DFT results

Formula	Space group	Theory	Result
Ba₄PtZn₃	Pmm2	DFT (r2SCAN)	absorptive part of the interband relative permittivity at 3 eV 6.8; absorptive part of the interband relative permittivity at 5 eV 3.8
Hf₄AsTe₅	C2/m	r²SCAN+rVV10	computed energy gap 0.00 eV